First-principles data

When Ru occupying Si sites at the (113) twin plane in C54 TiSi2 (1.4 solute atoms per square nanometre, a-axis shortest, c-axis longest) is calculated with GGA-PBEsol (remark: not checked against measurements), the segregation energy at the most favourable site relative to the corresponding bulk TiSi2 site, negative if bound is -2.25 eV.